B3LYP-D4/C-PCM with no outer waters gives the monoanion [AuCl3(OH)]⁻ in water solution (SP-4 geometry, singlet spin state) a bond distance R(Au–Cl) of 2.334 Å and an Au–O(hydroxide) bond distance of 2.004 Å.